First-principles data

ZrTa2N (P4/nmm); PBEsol; lowest q = 0 optical phonon frequency ν_opt (minus sign if imaginary): 74.76 cm⁻¹
YCsTe₂ (R3m); HSE06; theoretical band gap: 2.12 eV
nickel orthovanadate (P1̄); vdW-DF-cx (remark: doubtful: it includes the strain energy of another functional's geometry); formation energy from the elements: -1.71 eV per atom
Sc3VO4Br4 (Fmm2); r2SCAN+D3(BJ); theoretical band gap: 1.13 eV
FeNaO₃ (R3̄); LDA+U; theoretical lowest direct bandgap: 1.503 eV
VTiN (P4/nmm); HSE06; theoretical band gap: 0.00 eV
In₂Ag₂SeSTe₂ (C2); SevenNet-0 (machine-learned potential); Voigt–Reuss–Hill shear modulus: 9.11 GPa; Young's modulus (Voigt–Reuss–Hill average): 25.30 GPa; highest Gamma-point phonon wavenumber of the calculated cell: 248.3 cm⁻¹; mixing energy relative to AgInSeTe and AgInSTe in the I212121 structure: -0.454 meV atom⁻¹; VRH Poisson's ratio: 0.388; longitudinal sound speed in the polycrystalline material: 3.033 km/s
InCuPtMg (F4̄3m); PBEsol+SOC; density of states N(E) averaged over approximately EF ± 0.2 eV: 0.297 states/eV per atom; average Fermi velocity: 10.73 10⁵ m/s; Voigt–Reuss–Hill shear modulus: 29.11 GPa; Young's modulus (Voigt–Reuss–Hill average): 80.97 GPa; second-order elastic constant C11: 131.0 GPa; second-order elastic constant C12: 119.8 GPa
Hf2Si (I4/mcm), -1% uniaxial strain along [110]; HSE06; atomic volume: 18.6 Å^3/atom
TaBiCa₂O₆ (R3̄); PBEsol; Debye temperature from elastic constants: 422.7 K
CoMnP₄ (P2/m), same cell size and shape as MnRuP₄; PBEsol+SOC; density of states N(E) averaged over approximately EF ± 0.2 eV: 0.374 states/eV per atom; max. atomic spin moment ms: 0.605 μB; maximum absolute local orbital moment: 0.007 μB
BiSb₃S₄Te₂ (Cm); HSE06+D3(BJ); formation energy from the elements: -0.31 eV per atom
AgYCaTe₃ (Cmcm); LDA; electron effective mass m*: 0.67 m₀
In₂ZnSiO₆ (R3̄); SCAN+rVV10; atomic volume: 10.3 Å^3/atom
bismuth selenoiodide (C2/m); r2SCAN+D3(BJ); ⟨d⟩ from the Se site to its 3 NNs: 2.808 angstrom
Ru₄La₄Si₃Ge (I4mm), pressure: 1 GPa; PET-MAD-S 1.6 (machine-learned potential); atomic volume: 21.3 Å^3/atom
InScYN₃ (P3m1); WC (remark: doubtful); direction-averaged hole mass mh (harmonic mean): 0.531 m₀
In₃Ba₂Ge (R3̄m); PET-MAD-S 1.6 (machine-learned potential); Voigt–Reuss–Hill shear modulus: 21.14 GPa; Young's modulus (Voigt–Reuss–Hill average): 53.15 GPa; second-order elastic constant C11: 66.15 GPa; second-order elastic constant C12: 24.83 GPa; second-order elastic constant C13: 22.38 GPa; second-order elastic constant C33: 57.87 GPa
ordered Cd₀.₅Zn₀.₅S (R3m), -1.6% strain applied along the [0001] axis; r2SCAN+rVV10; theoretical band gap: 1.82 eV
CuRh₂Ge (Fm3̄m); HSE06 (remark: doubtful: it includes the strain energy of another functional's geometry); formation energy from the elements: -0.56 eV per atom
Sc₄Pb₃O₉ (R3̄); PBEsol; atomic volume: 13.6 Å^3/atom
1T-SiTe2 (P-3m1), +1.2% biaxial strain in the (0001) plane; rVV10; lowest q = 0 optical phonon frequency ν_opt (minus sign if imaginary): 75.87 cm⁻¹
AlGaInPTe₃ (Cm); SCAN (remark: doubtful: it includes the strain energy of another functional's geometry); mixing energy relative to Ga₂AlPTe₃ and In₂AlPTe₃ in the Cm structure: -1.666 meV atom⁻¹
CdAu₂SiSeTe₃ (Cm); BEEF-vdW; lowest q = 0 optical phonon frequency ν_opt (minus sign if imaginary): -28.76 cm⁻¹